Simulation summary

1. AlSBr (Pca21): r2SCAN+rVV10 mean atoms-in-molecules (AIM) charge on Al 2.35 e, mean atoms-in-molecules (AIM) charge on S -1.59 e, mean atoms-in-molecules (AIM) charge on Br -0.76 e
2. La2Ni4GaP3 (P-4m2): r2SCAN mean atoms-in-molecules (AIM) charge on La 1.54 e, mean atoms-in-molecules (AIM) charge on Ni -0.16 e, mean atoms-in-molecules (AIM) charge on Ga 0.15 e, mean atoms-in-molecules (AIM) charge on P -0.86 e
3. C19H15N3O2 (P-1): r2SCAN+rVV10 mean atoms-in-molecules (AIM) charge on C 0.28 e, mean atoms-in-molecules (AIM) charge on H 0.06 e, mean atoms-in-molecules (AIM) charge on O -1.16 e, mean atoms-in-molecules (AIM) charge on N -1.27 e
4. HfZrTiNi2Pd2As4 (Pm): r2SCAN mean atoms-in-molecules (AIM) charge on Hf 1.66 e, mean atoms-in-molecules (AIM) charge on Zr 1.71 e, mean atoms-in-molecules (AIM) charge on Ti 1.43 e, mean atoms-in-molecules (AIM) charge on Ni -0.17 e, mean atoms-in-molecules (AIM) charge on Pd -0.45 e, mean atoms-in-molecules (AIM) charge on As -0.89 e